Within r2SCAN+rVV10 shifted to the HSE06 gap, Na₃BaSr₂Bi₃ (space group Amm2, orthorhombic) is found to have a calculated energy difference ΔE (absorption onset minus band gap) of 0.18 eV, a photon energy hν at the 10 per micron onset of direct absorption of 1.82 eV, a direct optical absorption coefficient α at λ = 589 nm of 21 per μm and a maximum theoretical PV efficiency for a 0.5-micrometer-thick absorber (direct absorption only) of 25.6 %. Within r2SCAN+U, Sr₅Fe₄MoO₁₅ (space group C2/m, monoclinic) is found to have an effective mass of electrons of 0.79 m0.